Task: estimate the LDA result for M'-yttrium orthotantalate(010) (10.8 Å thick) (remark: doubtful: it includes the strain energy of another functional's geometry).
Answer: surface energy γ 1.05 J m⁻²

Q: What does PBEsol give for the (010) face of titanium tantalum silicide (TiTaSi2) (space group P-6m2, no. 187) (7.3 Å thick)?
A: The average nearest-neighbor distance is 2.585 Å, the film thickness measured between the outermost atomic centers is 5.638 Å and the shortest nearest-neighbor distance is 2.548 Å.

Task: estimate the MEAM (force field) result for D03-ordered triiron aluminide(110) (8.1 Å thick).
Answer: surface energy γ 2.09 J m⁻²

Q: What does WC give for manganese vanadium oxide (MnVO4) (space group Pmn21, no. 31)?
A: The net magnetization is 0.67 μB/atom.

Task: estimate the HSE06@PBE result for SnGe2SeTe2(11-20) (space group P3m1, no. 156) (8.4 Å thick).
Answer: electron affinity χ 3.93 eV

Task: estimate the PBE result for Sc2CN (space group P4/mmm, no. 123).
Answer: speed of sound (shear waves, polycrystal) 5.289 km/s and ΘD (elastic) 759.5 K

Q: What does PBE give for the (11-20) face of cadmium manganese telluride (CdMnTe2) (space group P-3m1, no. 164) (8.5 Å thick)?
A: The electron affinity χ is 4.82 eV.

Q: What does PET-MAD-S 1.6 (machine-learned potential) give for a nanosheet of SnPb3S2Se2?
A: The ΔE_mix vs. isostructural 2D Sn2SSe and 2D Pb2SSe is -3.316 meV per atom.